Zr3Ti4N7 in C2/m (+1.6% uniaxial strain along [001]) was studied in PET-OMAD-S (machine-learned potential), where its energy relative to the unstrained structure equals 2.963 meV per atom and its uniaxial stress σ (positive in tension) equals 5.610 GPa.